DFT results

* HfTiSi2 in Pmc21, (110) surface, 9.0 Å film: DFT-LDA (remark: doubtful: it includes the strain energy of another functional's geometry) surface energy γ 2.42 J/m2
* perovskite MgGeO3 in Pnma, (100) surface, 5.1 Å film: SevenNet-0 (machine-learned potential) surface energy γ 1.03 J/m2
* PdNi2 in No. 71, (010) face, 3.5 Å thick film: MEAM (force field) surface energy γ 1.81 J/m2
* chalcopyrite CdGeAs2, (110) face, 4.3 Å thick film: r²SCAN surface energy γ 0.48 J/m2
* ThCr2Si2-type LaCo2P2 in No. 139, (101) face, 10.6 Å thick film: PET-OMat-S (machine-learned potential) surface energy γ 1.19 J/m2
* Ge2N2O in No. 44, (110) face, 8.8 Å thick film: GGA-PBE surface energy γ 1.50 J/m2
* NaBiTe2 in No. 166, (11-20) face, 6.8 Å thick film: GGA-PBE surface energy γ 0.44 J/m2
* RuNiGeSi in No. 4, (001) face, 4.7 Å thick film: PET-OMat-S (machine-learned potential) surface energy γ 1.49 J/m2
* ordered SrZr0.5Ti0.5O3 in No. 87, (100) face, 5.6 Å thick film: GGA-PBEsol surface energy γ 1.01 J/m2
* wurtzite CuCl, (10-10) face, 10.0 Å thick film: MACE-MPA-0 (machine-learned potential) surface energy γ -0.11 J/m2
* TiMo5 in No. 10, (100) face, 11.0 Å thick film: GGA-PBE surface energy γ 3.17 J/m2
* InAl2Sb3 in No. 119, (100) face, 6.7 Å thick film: PET-OMat-S (machine-learned potential) surface energy γ 0.48 J/m2